1. Al2VO4 (P4122), neutral V vacancy, V-rich: r²SCAN+U formation energy E_f 0.83 eV
2. In3Se4 (R-3m, #166), neutral missing In atom (v_In), In-rich conditions: r²SCAN+rVV10 formation energy E_f 0.37 eV
3. Th16Au15In16 (I-43m, #217), neutral missing In atom (v_In), In-rich conditions: DFT-r2SCAN formation energy E_f 2.45 eV
4. IrOs2O6 (Pbcn, #60), neutral missing O atom (v_O), O-rich conditions: DFT-r2SCAN formation energy E_f 3.54 eV
5. KBa7Bi3Se3 (R3), neutral Se vacancy, Se-rich: DFT-r2SCAN formation energy E_f 4.95 eV
6. Mn2Pd6B (Fm-3m, #225), neutral missing Mn atom (v_Mn), Mn-rich conditions: DFT-r2SCAN formation energy E_f 2.49 eV
7. CuMo2SbO8 (C2/c, #15), neutral missing O atom (v_O), O-rich conditions: DFT-r2SCAN formation energy E_f 3.78 eV
8. LuPt5Si (P4/mmm, #123), neutral missing Pt atom (v_Pt), Pt-rich conditions: DFT-r2SCAN formation energy E_f 1.31 eV
9. LaAu2Ge2 (I4/mmm), neutral La vacancy, La-rich: DFT-r2SCAN formation energy E_f 4.36 eV
10. Li16Zn8Al16Se37S2 (P1, #1), neutral missing Zn atom (v_Zn), Zn-rich conditions: r²SCAN+rVV10 formation energy E_f 0.17 eV
11. CaBe2N2 (P4/mbm, #127), neutral missing N atom (v_N), N-rich conditions: DFT-r2SCAN formation energy E_f 4.28 eV
12. Sc6RuSb2 (P-62m, #189), neutral missing Sb atom (v_Sb), Sb-rich conditions: DFT-r2SCAN formation energy E_f 3.81 eV
13. EuYRh6B4 (Pmmm, #47), neutral missing Y atom (v_Y), Y-rich conditions: DFT-r2SCAN formation energy E_f 2.55 eV
14. minium (Pb3O4), neutral missing Pb atom (v_Pb), Pb-rich conditions: DFT-r2SCAN formation energy E_f 5.34 eV
15. thortveitite-type Sc2Ge2O7, neutral missing O atom (v_O), O-rich conditions: DFT-r2SCAN formation energy E_f 3.05 eV
16. Sc18Co8Ga4GeSi (P4/mmm, #123), neutral missing Sc atom (v_Sc), Sc-rich conditions: DFT-r2SCAN formation energy E_f 0.68 eV